Computed values

TaPd2 in Immm, Sb substituting for Pd, 1 in 18; GGA-PBEsol; density of states within about 0.4 eV of the Fermi level: 0.523 states/eV per atom
Mg₂NdSi₂ in P4/mmm; GGA-PBEsol; density of states within about 0.4 eV of the Fermi level: 1.421 states/eV per atom; spin polarisation near the Fermi level: 77.51 %; largest spin moment on one atom: 3.281 μB
A-site-ordered perovskite YFe₄Cu₃O₁₂; r²SCAN (remark: doubtful); density of states within about 0.4 eV of the Fermi level: 0.223 states/eV per atom; spin polarisation near the Fermi level: 33.10 %; largest spin moment on one atom: 3.463 μB
Mg2ScCu in C2/m; HSE; density of states within about 0.4 eV of the Fermi level: 0.552 states/eV per atom
A15 Ta₃Sn, cobalt atom occupying a tin lattice site, Co doping level: 6.25%; r2SCAN+SOC; density of states within about 0.4 eV of the Fermi level: 0.928 states/eV per atom
MgYAg₆ in C2/m, lead atom occupying a silver lattice site (next to 8 Ag, 3 Mg and 1 Y), Pb doping level: 8.33%; r²SCAN; density of states within about 0.4 eV of the Fermi level: 0.320 states/eV per atom
Sr₃FeCu₂O₉ in P3̄; HSE; density of states within about 0.4 eV of the Fermi level: 0.292 states/eV per atom; spin polarisation near the Fermi level: 15.29 %; largest spin moment on one atom: 3.072 μB
Mg₂ZrFeRh₄ in P4/mmm; GGA-PBEsol; density of states within about 0.4 eV of the Fermi level: 0.373 states/eV per atom; spin polarisation near the Fermi level: -6.05 %; largest spin moment on one atom: 3.254 μB
NbVP in P31m, Mn substituting for V, 1 in 9; r2SCAN-L; density of states within about 0.4 eV of the Fermi level: 0.604 states/eV per atom
Ag₅Al₃ in R3m; GGA-PBEsol (remark: doubtful); density of states within about 0.4 eV of the Fermi level: 0.281 states/eV per atom
Co₃Pt₃Cu in R3m, iron atom occupying a cobalt lattice site (site 1 of 3), Fe doping level: 8.33%; r²SCAN; density of states within about 0.4 eV of the Fermi level: 0.804 states/eV per atom; spin polarisation near the Fermi level: -57.72 %; net spin moment of the cell: 27.46 μB; largest spin moment on one atom: 3.285 μB
TiAgCu4 in F-43m, neutral Ti vacancy, 24-atom cell; r2SCAN+SOC; density of states within about 0.4 eV of the Fermi level: 0.581 states/eV per atom
La₃ZrSb₅ in P6₃/mcm, neutral antimony vacancy (8-fold site), 36-site supercell; HSE; density of states within about 0.4 eV of the Fermi level: 0.275 states/eV per atom
6R-TaS2 in R3m; HSE06+D3(BJ); density of states within about 0.4 eV of the Fermi level: 0.407 states/eV per atom
Sn₄S₅Te₃ in P3m1, antimony atom occupying a sulfur lattice site (site 4 of 5), 1 out of 15; mBEEF; density of states within about 0.4 eV of the Fermi level: 0.333 states/eV per atom
Ba2NiO4 in I4/mmm, K substituting for Ba, 10% K; LDA; density of states within about 0.4 eV of the Fermi level: 0.944 states/eV per atom; spin polarisation near the Fermi level: -33.15 %; net spin moment of the cell: 4.803 μB; largest spin moment on one atom: 0.416 μB